First-principles data

wurtzite gallium nitride (No. 186), F interstitial neighboring a Zn atom occupying a Ga lattice site (F_i–Zn_Ga), charge -1, spin 1/2, about Cs symmetry, nucleus: Ga with 4 N at 1.94 to 1.95 Å, 4.14 Å from the atom with the most spin, mean of 2 alike by PBEsol on HSE06 geometries (remark: the isotropic part lacks core polarization) → ⁶⁹Ga isotropic hyperfine coupling -2.43 MHz, ⁶⁹Ga anisotropic hyperfine parameter b (A∥ = a + 2b) 2.17 MHz